DFT results

Calculations on a neutral H interstitial defect (H_{i}) in bismuth ruthenium oxide (BiRu3O6) in R3 (30-atom cell) with r2SCAN yield a largest shift of a host atom of 0.385 Å. Calculations on a neutral O interstitial in AuCuSi in F-43m (24-atom cell) with r2SCAN yield a largest shift of a host atom of 1.044 Å. With r2SCAN, we obtain for a neutral H interstitial defect (H_{i}) in intermetallic HfNiAl5 in P4/mmm (28-atom cell) a largest shift of a host atom of 0.099 Å. Calculations on a neutral Xe interstitial in Ca2Ir3AuGe4 in P-4m2 (30-atom cell) with r2SCAN yield a largest shift of a host atom of 1.404 Å. Calculations on a neutral N interstitial in PdAg in P-6m2 (36-atom cell) with r2SCAN yield a largest shift of a host atom of 0.127 Å. With r²SCAN+D3(BJ), we obtain for a neutral native Se interstitial (Se_{i}) in In5Ga3Se7S in P1 (32-atom cell) a largest shift of a host atom of 0.778 Å. Calculations on a neutral native Sr interstitial (Sr_{i}) in SrNi4SbAs2 in P4/mmm (32-atom cell) with r2SCAN yield a largest shift of a host atom of 0.211 Å. Calculations on a neutral native Se interstitial (Se_{i}) in chromium gallium selenide (Cr2GaSe4) in Fd-3m (28-atom cell) with PBEsol yield a largest shift of a host atom of 1.315 Å. Calculations on a neutral native Sn interstitial (Sn_{i}) in La2Pd6BSn in C2/m (30-atom cell) with r2SCAN yield a largest shift of a host atom of 1.405 Å. Calculations on a neutral vacant O site (Va_{O}) (site 2 of 3) in strontium calcium niobium oxide (Sr2CaNbO6) in P21/c (40-atom cell) with r2SCAN yield a largest shift of a host atom of 0.363 Å. With r2SCAN, we obtain for a neutral H interstitial defect (H_{i}) in filled β-Mn-type Mo3Ni2N (24-atom cell) a largest shift of a host atom of 0.096 Å. With r2SCAN, we obtain for a neutral native Cs interstitial (Cs_{i}) in cesium telluride (Cs2Te3) in Immm (35-atom cell) a largest shift of a host atom of 1.550 Å. Calculations on a neutral As interstitial in K3NaCu2As2 in Pm (32-atom cell) with r2SCAN yield a largest shift of a host atom of 1.864 Å. With r2SCAN, we obtain for a neutral Ac interstitial in Ac4CoCl5 in C2/m (30-atom cell) (remark: doubtful) a largest shift of a host atom of 0.677 Å. With HSE06, we obtain for a neutral native O interstitial (O_{i}) in sodium scandium bismuth oxide (NaScBi2O6) in R3 (30-atom cell) a largest shift of a host atom of 0.359 Å. Calculations on a neutral Kr interstitial in Ti2Ta2GeSi in P4mm (24-atom cell) with r2SCAN yield a largest shift of a host atom of 2.271 Å. Calculations on a neutral native Ge interstitial (Ge_{i}) in GeSi3 in Cmcm (under +2.4% of biaxial strain in the (010) plane, 32-atom cell) with PBEsol yield a largest shift of a host atom of 1.475 Å. Calculations on a neutral Cu interstitial defect (Cu_{i}) in rubidium sodium ruthenium fluoride (Rb2NaRuF6) in Fm-3m (30-atom cell) with PBEsol yield a largest shift of a host atom of 0.606 Å. With r2SCAN, we obtain for a neutral vacant Sr site (Va_{Sr}) (11-fold site) in Sr6SiSn2 in P31m (27-atom cell) a largest shift of a host atom of 3.186 Å. With r2SCAN, we obtain for a neutral N interstitial in Al in Fm-3m (27-atom cell) a largest shift of a host atom of 0.119 Å. Calculations on a neutral native Ga interstitial (Ga_{i}) in intermetallic Mg14GaSn in P4/mmm (32-atom cell) with r2SCAN yield a largest shift of a host atom of 1.188 Å. With r2SCAN, we obtain for a neutral native Ru interstitial (Ru_{i}) in barium ruthenium germanide (BaRu2Ge2) in Fddd (30-atom cell) a largest shift of a host atom of 0.474 Å. With r2SCAN, we obtain for a neutral As interstitial in ScAs in P63/mmc (32-atom cell) a largest shift of a host atom of 0.280 Å. With r2SCAN, we obtain for a neutral O interstitial defect (O_{i}) in Al2NP in Pmn21 (32-atom cell) a largest shift of a host atom of 0.464 Å. With r2SCAN, we obtain for a neutral Ne interstitial in HfZr6In in P-6m2 (24-atom cell) a largest shift of a host atom of 0.267 Å. With r2SCAN, we obtain for a neutral Li interstitial in La2ScFeO6 in P-1 (30-atom cell) (remark: not the ground state) a largest shift of a host atom of 0.324 Å. Calculations on a neutral native vanadium interstitial in titanium vanadium molybdenum carbide (Ti6VMoC4) in R3m (24-atom cell) with r2SCAN yield a largest shift of a host atom of 0.445 Å. Calculations on a neutral H interstitial in MnGe2Cl6 in C2/m (27-atom cell) with rev-vdW-DF2 yield a largest shift of a host atom of 0.657 Å. With HSE06, we obtain for a neutral native Ca interstitial (Ca_{i}) in calcium titanium oxide (Ca2TiO4) in Fddd (28-atom cell) a largest shift of a host atom of 0.536 Å. Calculations on a neutral native C interstitial (C_{i}) in YScCTe in P63mc (32-atom cell) with r2SCAN yield a largest shift of a host atom of 0.695 Å. Calculations on a neutral vacant Li site (Va_{Li}) in Li2HOCl in P4mm (40-atom cell) with r²SCAN+D3(BJ) (remark: doubtful) yield a largest shift of a host atom of 0.580 Å. Calculations on a neutral O interstitial defect (O_{i}) in 1T-platinum diselenide (27-atom cell) with r²SCAN+D3(BJ) yield a largest shift of a host atom of 0.562 Å.